Q: What does PET-OMat-S (machine-learned potential) give for hexagonal Zr₂Te (#194) (keeping the Zr₂Se lattice)?
A: The min. optical phonon freq. at Γ (imag. as negative) is 74.82 1/cm.

Task: estimate the r²SCAN+rVV10 result for monoclinic Ti₄HfS₁₀ (#12) ((001) in-plane biaxial strain of +0.8%).
Answer: volume per atom 20.2 Å^3/atom

Task: estimate the PBEsol result for rhombohedral AuSr₂P (#166).
Answer: bulk modulus K 35 GPa

Q: What does Stillinger-Weber (force field) give for trigonal zinc sulphide (#156) ((112̄0) in-plane biaxial strain of -2%)?
A: The strain energy per atom is 5.493 meV/atom and the half-trace of the in-plane stress tensor (compression negative) is -2.426 GPa.